Relaxed structures from a DFT study of Pd on Si's site at the Frank partial of interstitial type in Si (Fd-3m)

They can include metastable forms and reference structures, such as a clean host or a free molecule. Learned potentials proposed many of the starting structures, and made any amorphous part.

The defect in the dipole's cell (PdSi623), relaxed in r2SCAN:
624
Lattice="20.0514 -20.3168 -0.0005 20.2121 20.3168 -0.0013 0 0 15.3992" pbc="T T T"
Si 23.077 -12.943 0.004
Si 25.357 -12.388 0.034
Si 18.649 -9.762 0.006
Si 14.133 -6.781 0.031
Si 25.552 6.786 0.033
Si 18.796 9.02 0.04
Si 21.042 9.772 0.016
Si 14.34 12.402 0.024
Si 25.373 -10.046 0.092
Si 27.66 -9.517 0.125
Si 20.897 -9.012 0.079
Si 27.657 -7.135 0.134
Si 20.923 -6.661 0.099
Si 29.921 -6.553 0.141
Si 23.203 -5.972 0.118
Si 16.368 -5.909 0.066
Si 16.384 -3.53 0.118
Si 11.802 -2.819 0.112
Si 18.661 -2.746 0.139
Si 21.031 2.746 0.132
Si 27.89 2.824 0.115
Si 23.308 3.529 0.118
Si 16.45 3.598 0.146
Si 23.319 5.91 0.064
Si 16.492 5.976 0.105
Si 9.776 6.562 0.143
Si 18.77 6.668 0.081
Si 12.041 7.142 0.128
Si 12.046 9.525 0.118
Si 14.328 10.058 0.067
Si 29.938 -4.155 0.181
Si 23.244 -3.596 0.152
Si 25.53 -2.886 0.175
Si 18.709 -0.374 0.199
Si 20.983 0.373 0.198
Si 14.166 2.883 0.173
Si 9.756 4.164 0.183
Si 25.518 -0.464 0.283
Si 14.178 0.456 0.283
Si 11.915 -0.302 0.423
Si 27.777 0.306 0.424
Si 8.299 -1.339 1.47
Si 31.389 1.349 1.466
Si 6.012 -1.133 1.595
Si 33.737 -1.114 1.647
Si 33.676 1.147 1.588
Si 19.75 -19.136 1.746
Si 35.848 -1.941 1.732
Si 5.953 1.129 1.654
Si 3.844 1.963 1.739
Si 37.812 1.982 1.722
Si 22.089 18.355 1.728
Si 19.944 19.168 1.745
Si 17.557 -15.994 1.823
Si 19.752 -15.202 1.844
Si 6.386 -4.766 1.834
Si 8.505 -3.636 1.833
Si 31.182 3.645 1.83
Si 33.299 4.778 1.827
Si 19.937 15.221 1.849
Si 22.132 16.013 1.831
Si 24.114 -16.053 1.877
Si 13.067 -13.214 1.851
Si 19.748 -12.874 1.882
Si 15.25 -12.238 1.867
Si 21.981 -12.141 1.933
Si 15.255 -9.882 1.898
Si 10.769 -9.579 1.854
Si 17.486 -9.027 1.93
Si 10.848 -7.199 1.875
Si 33.333 -4.729 1.896
Si 35.628 -4.242 1.866
Si 6.359 4.744 1.905
Si 28.823 7.206 1.872
Si 22.191 9.031 1.943
Si 28.859 9.586 1.867
Si 24.419 9.889 1.916
Si 17.706 12.157 1.919
Si 24.429 12.247 1.88
Si 19.939 12.888 1.894
Si 26.612 13.224 1.858
Si 13.255 13.262 1.948
Si 26.439 -13.247 1.959
Si 21.993 -9.808 2.015
Si 24.274 -9.183 2.019
Si 31.004 -7.489 2.049
Si 24.305 -6.82 2.042
Si 17.516 -6.671 1.99
Si 12.973 -6.037 1.958
Si 19.779 -5.892 2.027
Si 12.966 -3.602 2.029
Si 24.461 2.745 2.049
Si 26.719 3.605 2.03
Si 19.911 5.89 2.009
Si 26.705 6.043 1.961
Si 22.172 6.668 1.986
Si 15.387 6.825 2.027
Si 15.413 9.19 1.992
Si 17.686 9.82 1.963
Si 10.956 10.447 2.044
Si 28.739 -10.437 2.052
Si 26.586 -6.201 2.061
Si 26.623 -3.794 2.091
Si 19.811 -3.529 2.062
Si 28.901 -3.148 2.14
Si 15.232 -2.761 2.058
Si 22.098 -2.794 2.079
Si 22.122 -0.417 2.131
Si 17.57 0.41 2.133
Si 17.593 2.789 2.074
Si 10.791 3.154 2.141
Si 19.879 3.525 2.053
Si 13.071 3.794 2.088
Si 13.108 6.204 2.054
Si 8.692 7.5 2.054
Si 15.306 -0.36 2.184
Si 24.387 0.348 2.18
Si 28.812 -0.709 2.424
Si 10.879 0.714 2.425
Si 8.826 -0.07 3.333
Si 30.864 0.078 3.328
Si 5.034 -1.922 3.542
Si 34.651 1.937 3.535
Si 32.538 -1.585 3.568
Si 2.88 -1.15 3.644
Si 36.808 1.175 3.638
Si 7.155 1.598 3.573
Si 20.757 -18.324 3.678
Si 36.845 -1.138 3.657
Si 2.842 1.165 3.663
Si 34.5 4.225 3.743
Si 18.932 18.361 3.674
Si 20.823 -15.976 3.777
Si 16.455 -15.232 3.751
Si 23.043 -15.249 3.805
Si 16.411 -12.913 3.79
Si 18.625 -12.106 3.801
Si 11.893 -10.245 3.776
Si 14.028 -9.174 3.782
Si 9.704 -6.544 3.794
Si 5.182 -4.212 3.75
Si 9.726 -4.153 3.782
Si 32.25 -3.871 3.818
Si 7.444 3.884 3.825
Si 29.955 4.159 3.777
Si 29.966 6.548 3.787
Si 32.094 7.709 3.772
Si 25.572 9.178 3.846
Si 27.732 10.247 3.805
Si 21.05 12.114 3.823
Si 27.781 12.612 3.788
Si 23.262 12.922 3.803
Si 16.617 12.962 3.841
Si 23.226 15.245 3.761
Si 16.646 15.277 3.794
Si 18.862 16.018 3.77
Si 23.068 -12.935 3.86
Si 25.352 -12.385 3.886
Si 25.362 -10.043 3.943
Si 18.61 -9.773 3.867
Si 14.122 -6.787 3.88
Si 16.374 -5.952 3.936
Si 23.32 5.909 3.915
Si 18.771 6.668 3.931
Si 25.553 6.785 3.886
Si 18.798 9.02 3.89
Si 21.045 9.772 3.865
Si 14.325 10.058 3.913
Si 14.339 12.402 3.873
Si 27.652 -9.516 3.974
Si 20.865 -9.02 3.953
Si 27.657 -7.135 3.982
Si 20.915 -6.672 3.953
Si 29.921 -6.553 3.988
Si 23.195 -5.978 3.97
Si 29.938 -4.155 4.03
Si 16.387 -3.557 3.981
Si 23.24 -3.602 4.002
Si 25.527 -2.889 4.026
Si 11.8 -2.819 3.966
Si 18.66 -2.762 3.995
Si 20.981 0.369 4.049
Si 21.03 2.743 3.982
Si 27.886 2.821 3.964
Si 14.165 2.887 4.022
Si 23.307 3.527 3.968
Si 16.45 3.599 3.995
Si 9.758 4.164 4.032
Si 16.493 5.976 3.954
Si 9.777 6.562 3.991
Si 12.042 7.142 3.976
Si 12.041 9.526 3.961
Si 25.516 -0.467 4.133
Si 18.708 -0.384 4.052
Si 14.176 0.463 4.133
Si 11.914 -0.301 4.275
Si 27.775 0.304 4.274
Si 8.3 -1.339 5.32
Si 31.387 1.346 5.315
Si 6.012 -1.132 5.445
Si 33.676 1.149 5.44
Si 33.737 -1.113 5.499
Si 5.954 1.129 5.503
Si 19.749 -19.136 5.595
Si 35.848 -1.94 5.583
Si 3.846 1.964 5.587
Si 37.814 1.988 5.573
Si 22.089 18.356 5.578
Si 19.943 19.168 5.594
Si 24.116 -16.053 5.724
Si 17.554 -15.986 5.673
Si 19.738 -15.169 5.708
Si 19.729 -12.82 5.744
Si 15.211 -12.255 5.704
Si 15.131 -9.906 5.692
Si 10.796 -9.58 5.727
Si 10.85 -7.201 5.729
Si 6.384 -4.766 5.685
Si 33.333 -4.728 5.746
Si 35.628 -4.241 5.716
Si 8.503 -3.636 5.684
Si 31.175 3.64 5.68
Si 33.289 4.769 5.675
Si 33.254 7.089 5.693
Si 28.828 7.207 5.727
Si 28.875 9.587 5.731
Si 24.428 12.247 5.732
Si 19.939 12.887 5.744
Si 26.611 13.224 5.709
Si 19.937 15.22 5.7
Si 22.131 16.013 5.68
Si 26.441 -13.246 5.806
Si 21.975 -12.122 5.791
Si 17.326 -9.164 5.763
Si 12.974 -6.042 5.813
Si 6.362 4.745 5.753
Si 26.708 6.043 5.814
Si 22.172 6.668 5.836
Si 22.19 9.031 5.794
Si 15.411 9.19 5.839
Si 17.685 9.82 5.812
Si 24.417 9.889 5.769
Si 17.706 12.156 5.768
Si 13.255 13.262 5.797
Si 28.746 -10.437 5.895
Si 21.966 -9.792 5.903
Si 24.265 -9.178 5.875
Si 31.004 -7.489 5.898
Si 17.52 -6.762 5.872
Si 24.311 -6.816 5.892
Si 26.592 -6.2 5.909
Si 19.777 -5.935 5.894
Si 26.626 -3.791 5.94
Si 12.967 -3.605 5.881
Si 19.807 -3.558 5.917
Si 15.23 -2.753 5.902
Si 22.095 -2.803 5.931
Si 24.461 2.744 5.899
Si 17.593 2.791 5.922
Si 19.879 3.525 5.902
Si 26.72 3.605 5.881
Si 13.071 3.796 5.937
Si 19.911 5.89 5.859
Si 13.108 6.205 5.904
Si 15.387 6.826 5.876
Si 8.695 7.5 5.902
Si 10.96 10.448 5.889
Si 28.904 -3.147 5.989
Si 15.305 -0.354 6.029
Si 22.119 -0.423 5.981
Si 24.385 0.346 6.03
Si 17.569 0.413 5.98
Si 10.792 3.155 5.99
Si 28.813 -0.707 6.275
Si 10.879 0.716 6.275
Si 8.826 -0.069 7.183
Si 30.865 0.079 7.181
Si 5.033 -1.921 7.391
Si 32.539 -1.585 7.419
Si 7.156 1.599 7.422
Si 34.654 1.946 7.384
Si 20.757 -18.321 7.523
Si 2.879 -1.148 7.493
Si 36.846 -1.134 7.506
Si 2.842 1.168 7.511
Si 36.809 1.181 7.488
Si 18.931 18.362 7.523
Si 20.826 -15.974 7.617
Si 16.458 -15.215 7.597
Si 16.406 -12.886 7.622
Si 18.561 -11.955 7.624
Pd 18.752 -9.615 7.553
Si 9.704 -6.544 7.645
Si 5.18 -4.211 7.6
Si 9.726 -4.153 7.632
Si 29.958 4.163 7.63
Si 34.502 4.236 7.591
Si 29.975 6.553 7.643
Si 32.107 7.713 7.633
Si 27.78 12.613 7.639
Si 23.225 15.246 7.611
Si 16.646 15.277 7.644
Si 18.861 16.019 7.62
Si 23.047 -15.249 7.65
Si 23.077 -12.936 7.703
Si 25.359 -12.385 7.733
Si 11.941 -10.24 7.656
Si 14.102 -9.178 7.682
Si 14.131 -6.787 7.733
Si 32.251 -3.87 7.668
Si 7.445 3.884 7.674
Si 25.554 6.785 7.737
Si 18.796 9.02 7.739
Si 25.572 9.179 7.697
Si 21.043 9.772 7.715
Si 27.732 10.247 7.658
Si 21.049 12.114 7.673
Si 14.338 12.402 7.722
Si 23.261 12.923 7.653
Si 16.617 12.962 7.69
Si 25.385 -10.042 7.782
Si 27.668 -9.516 7.816
Si 27.66 -7.133 7.831
Si 20.964 -6.657 7.818
Si 29.923 -6.551 7.838
Si 23.23 -5.952 7.822
Si 16.372 -5.926 7.763
Si 16.386 -3.541 7.817
Si 11.799 -2.819 7.816
Si 18.661 -2.752 7.837
Si 21.031 2.745 7.831
Si 27.891 2.826 7.816
Si 23.308 3.529 7.818
Si 16.45 3.599 7.844
Si 23.321 5.91 7.765
Si 16.492 5.977 7.804
Si 9.778 6.563 7.84
Si 18.77 6.668 7.78
Si 12.042 7.143 7.826
Si 12.041 9.526 7.811
Si 14.324 10.058 7.762
Si 20.985 -8.996 7.946
Si 29.94 -4.153 7.88
Si 23.26 -3.582 7.853
Si 25.542 -2.875 7.875
Si 18.709 -0.377 7.897
Si 20.983 0.372 7.897
Si 14.164 2.888 7.871
Si 9.758 4.165 7.881
Si 25.523 -0.456 7.982
Si 14.175 0.464 7.981
Si 11.914 -0.3 8.125
Si 27.781 0.312 8.124
Si 8.299 -1.338 9.17
Si 31.392 1.353 9.165
Si 6.012 -1.132 9.294
Si 33.739 -1.109 9.347
Si 33.679 1.153 9.288
Si 19.748 -19.133 9.44
Si 35.849 -1.94 9.431
Si 5.955 1.13 9.352
Si 3.846 1.965 9.436
Si 37.816 2.001 9.419
Si 22.088 18.358 9.427
Si 19.942 19.17 9.442
Si 17.56 -15.969 9.517
Si 19.74 -15.133 9.52
Si 19.725 -12.771 9.539
Si 6.383 -4.764 9.535
Si 8.503 -3.635 9.533
Si 31.185 3.648 9.53
Si 33.302 4.782 9.528
Si 19.937 15.22 9.549
Si 22.13 16.015 9.53
Si 24.117 -16.053 9.571
Si 13.073 -13.209 9.552
Si 15.256 -12.233 9.566
Si 21.99 -12.12 9.627
Si 15.34 -9.881 9.56
Si 10.799 -9.579 9.579
Si 17.615 -9.061 9.56
Si 10.853 -7.2 9.579
Si 33.334 -4.728 9.596
Si 35.628 -4.24 9.565
Si 6.362 4.745 9.603
Si 28.83 7.209 9.578
Si 22.189 9.031 9.643
Si 28.878 9.588 9.582
Si 24.417 9.889 9.619
Si 17.706 12.156 9.618
Si 24.428 12.247 9.581
Si 19.939 12.888 9.594
Si 26.61 13.225 9.559
Si 13.256 13.262 9.647
Si 26.445 -13.247 9.655
Si 28.748 -10.437 9.747
Si 24.381 -9.169 9.748
Si 31.005 -7.488 9.748
Si 24.331 -6.807 9.744
Si 17.562 -6.686 9.658
Si 12.977 -6.04 9.66
Si 19.806 -5.873 9.722
Si 12.968 -3.604 9.73
Si 15.231 -2.752 9.747
Si 26.723 3.608 9.731
Si 19.911 5.89 9.708
Si 26.71 6.045 9.665
Si 22.172 6.668 9.686
Si 15.387 6.826 9.726
Si 15.41 9.19 9.689
Si 17.683 9.82 9.661
Si 10.961 10.448 9.741
Si 22.138 -9.795 9.765
Si 26.605 -6.189 9.763
Si 26.634 -3.783 9.791
Si 19.822 -3.514 9.762
Si 28.91 -3.14 9.84
Si 22.109 -2.784 9.778
Si 22.127 -0.409 9.831
Si 17.57 0.414 9.829
Si 24.464 2.749 9.75
Si 17.592 2.792 9.771
Si 10.791 3.155 9.84
Si 19.879 3.526 9.752
Si 13.07 3.797 9.787
Si 13.107 6.206 9.754
Si 8.697 7.5 9.752
Si 15.305 -0.353 9.878
Si 24.392 0.354 9.88
Si 28.818 -0.703 10.124
Si 10.878 0.716 10.125
Si 8.826 -0.068 11.032
Si 30.868 0.085 11.03
Si 5.032 -1.918 11.241
Si 34.655 1.944 11.235
Si 32.54 -1.581 11.267
Si 2.877 -1.145 11.343
Si 36.812 1.183 11.333
Si 7.155 1.599 11.272
Si 20.755 -18.31 11.362
Si 20.82 -15.958 11.447
Si 5.179 -4.209 11.45
Si 36.847 -1.133 11.353
Si 2.839 1.171 11.359
Si 34.509 4.234 11.443
Si 18.932 18.363 11.371
Si 23.048 -15.253 11.499
Si 16.464 -15.219 11.453
Si 16.431 -12.898 11.488
Si 23.076 -12.941 11.547
Si 18.645 -12.088 11.514
Si 11.974 -10.236 11.486
Si 18.681 -9.751 11.543
Si 14.154 -9.174 11.504
Si 9.705 -6.543 11.493
Si 9.726 -4.152 11.481
Si 32.253 -3.867 11.518
Si 7.445 3.884 11.524
Si 29.962 4.164 11.479
Si 29.981 6.555 11.491
Si 32.117 7.717 11.48
Si 25.572 9.179 11.546
Si 27.732 10.248 11.506
Si 21.048 12.114 11.522
Si 27.781 12.613 11.487
Si 23.26 12.924 11.502
Si 16.617 12.962 11.54
Si 23.224 15.246 11.46
Si 16.646 15.277 11.493
Si 18.862 16.019 11.469
Si 25.361 -12.386 11.582
Si 20.93 -9.004 11.633
Si 14.147 -6.786 11.572
Si 20.936 -6.655 11.649
Si 16.387 -5.93 11.6
Si 23.321 5.911 11.615
Si 18.769 6.668 11.63
Si 25.554 6.787 11.586
Si 18.794 9.02 11.589
Si 21.04 9.772 11.564
Si 14.324 10.057 11.614
Si 14.339 12.402 11.573
Si 25.427 -10.046 11.661
Si 27.698 -9.517 11.687
Si 27.666 -7.132 11.685
Si 29.927 -6.549 11.691
Si 23.214 -5.965 11.668
Si 29.942 -4.151 11.73
Si 23.251 -3.59 11.701
Si 16.393 -3.54 11.657
Si 25.536 -2.881 11.725
Si 11.8 -2.818 11.664
Si 18.665 -2.742 11.687
Si 18.709 -0.37 11.748
Si 20.985 0.375 11.748
Si 21.032 2.748 11.681
Si 27.892 2.826 11.666
Si 14.164 2.888 11.721
Si 23.309 3.53 11.668
Si 16.449 3.599 11.694
Si 9.758 4.165 11.732
Si 16.492 5.977 11.654
Si 9.778 6.562 11.692
Si 12.042 7.142 11.677
Si 12.041 9.526 11.663
Si 25.521 -0.46 11.833
Si 14.175 0.464 11.83
Si 11.914 -0.3 11.974
Si 27.78 0.309 11.974
Si 8.299 -1.337 13.019
Si 31.392 1.353 13.016
Si 6.012 -1.132 13.144
Si 33.679 1.15 13.138
Si 33.739 -1.111 13.197
Si 5.953 1.129 13.202
Si 19.751 -19.13 13.285
Si 35.85 -1.939 13.279
Si 3.844 1.962 13.286
Si 37.813 1.987 13.272
Si 22.089 18.357 13.277
Si 19.945 19.173 13.289
Si 24.115 -16.056 13.423
Si 17.56 -15.988 13.372
Si 19.754 -15.194 13.394
Si 13.076 -13.209 13.401
Si 19.755 -12.865 13.436
Si 15.261 -12.234 13.418
Si 15.28 -9.877 13.445
Si 10.819 -9.578 13.413
Si 10.859 -7.199 13.424
Si 6.383 -4.764 13.383
Si 33.335 -4.727 13.446
Si 35.629 -4.239 13.415
Si 8.502 -3.634 13.382
Si 31.186 3.649 13.38
Si 33.304 4.782 13.377
Si 28.832 7.21 13.425
Si 28.888 9.59 13.422
Si 24.426 12.248 13.43
Si 19.939 12.888 13.444
Si 26.609 13.226 13.407
Si 19.937 15.221 13.399
Si 22.131 16.014 13.38
Si 26.442 -13.249 13.506
Si 21.991 -12.139 13.479
Si 17.509 -9.019 13.476
Si 17.527 -6.663 13.536
Si 12.985 -6.043 13.504
Si 6.361 4.743 13.453
Si 26.711 6.045 13.513
Si 22.17 6.669 13.535
Si 22.186 9.031 13.491
Si 15.41 9.189 13.541
Si 17.684 9.82 13.512
Si 24.411 9.89 13.465
Si 17.706 12.156 13.468
Si 13.257 13.263 13.498
Si 28.761 -10.439 13.611
Si 22.023 -9.805 13.557
Si 24.299 -9.179 13.566
Si 31.006 -7.488 13.6
Si 24.315 -6.816 13.591
Si 26.595 -6.197 13.611
Si 19.788 -5.884 13.572
Si 26.628 -3.79 13.641
Si 12.971 -3.605 13.575
Si 19.816 -3.521 13.61
Si 15.234 -2.755 13.593
Si 22.103 -2.788 13.628
Si 24.463 2.748 13.599
Si 17.592 2.793 13.622
Si 19.879 3.526 13.602
Si 26.723 3.608 13.58
Si 13.071 3.794 13.639
Si 19.91 5.891 13.558
Si 13.108 6.204 13.605
Si 15.387 6.825 13.577
Si 8.696 7.498 13.603
Si 10.971 10.447 13.599
Si 28.905 -3.145 13.69
Si 15.306 -0.355 13.725
Si 22.125 -0.412 13.681
Si 17.57 0.416 13.68
Si 24.39 0.352 13.73
Si 10.791 3.155 13.691
Si 28.815 -0.706 13.974
Si 10.878 0.716 13.975
Si 8.825 -0.068 14.883
Si 30.866 0.081 14.878
Si 5.036 -1.923 15.091
Si 32.538 -1.585 15.116
Si 7.153 1.598 15.123
Si 34.654 1.941 15.086
Si 20.76 -18.337 15.221
Si 2.882 -1.153 15.193
Si 36.846 -1.139 15.205
Si 2.846 1.16 15.211
Si 36.809 1.174 15.186
Si 18.934 18.366 15.221
Si 20.832 -15.996 15.315
Si 16.462 -15.228 15.303
Si 16.425 -12.907 15.341
Si 11.947 -10.238 15.346
Si 9.706 -6.542 15.338
Si 5.182 -4.213 15.3
Si 9.727 -4.152 15.328
Si 29.96 4.162 15.327
Si 34.507 4.23 15.293
Si 29.978 6.553 15.339
Si 32.113 7.715 15.328
Si 27.727 10.249 15.342
Si 27.781 12.614 15.334
Si 23.225 15.246 15.31
Si 16.648 15.279 15.343
Si 18.863 16.022 15.319
Si 23.047 -15.256 15.352
Si 18.638 -12.099 15.361
Si 14.112 -9.172 15.372
Si 32.25 -3.87 15.368
Si 7.443 3.883 15.375
Si 25.569 9.179 15.388
Si 21.049 12.114 15.372
Si 23.261 12.923 15.352
Si 16.618 12.964 15.39
